DFT results

Compound; Symmetry; System; Method; Remark; Result
(110) SnZnCa surface; F-43m; 7.0 Å film; r2SCAN; -; ionization potential (IP) 3.89 eV
RhBa2; P42/mnm; -; r2SCAN; -; mean density of states in a window of roughly ±0.4 eV centred on EF 0.792 states/eV per atom
BaIr2RhGa4; R-3m; Ni substituting for Ir, 1 in 8; vdW-DF-C09; -; mean density of states in a window of roughly ±0.4 eV centred on EF 0.428 states/eV per atom
chalcopyrite CuAlS2; I-42d; Ir substituting for Al, 1 in 8; r2SCAN; -; "length of lattice vector a 5.281 Å; c lattice constant 10.54 Å; doped-site bond distance d_avg, averaged over the 4 nearest neighbours 2.307 Å; ΔV_atom/V_atom 0.017 %"
Cu2Au4Ag4Mn; Cm; -; MACE-MPA-0 (machine-learned potential); -; volume 16.7 Å3/atom
SnHfS2Te2; P3m1; Cl_Te center (site 4 of 4), 1 in 12; HSE06+D3(BJ); doubtful: it includes the strain energy of another functional's geometry; energy of substitution -1.03 eV
Co2AsTe2; P63/mmc; 2D sheet, 4 layers; rVV10; -; work function Φ 4.80 eV
Ga4V2Sc; I4/mmm; -; LDA; -; mean density of states in a window of roughly ±0.4 eV centred on EF 0.585 states/eV per atom
Ga4Au2YCa; Amm2; Vac_Ga^{0} center (site 1 of 2), 32-atom cell, from the pure elements; PBEsol; -; energy of formation 1.44 eV
Ag4AuSn; C2/m; -; r2SCAN; -; "reflectivity at 589 nm 73.93 %; index of refraction n for 589 nm light 1.556; extinction coefficient k at 589 nm 4.165; index of refraction n for 193 nm light 1.135; extinction coefficient k at 193 nm 1.468"
VNb3Ta2Ge4; Amm2; -; r2SCAN; -; volume 16.2 Å3/atom
ordered VCoSi0.5Ge0.5; P-4m2; -; PBEsol; -; calculated electronic band gap 0.57 eV
Ta3Zr2Si4; P21/c; -; HSEsol; -; mean density of states in a window of roughly ±0.4 eV centred on EF 0.289 states/eV per atom
(11-20) Ga3BN3P surface; P3m1; 6.4 Å film; HSE06; -; ionization potential (IP) 5.65 eV
(110) Cu3TlSe2 surface; C2/m; 11.1 Å film; r2SCAN; -; calculated direct band gap 0.950 eV
(110) Pd2Mo surface; Cmcm; 8.3 Å film; r2SCAN; -; surface energy γ 2.82 J m-2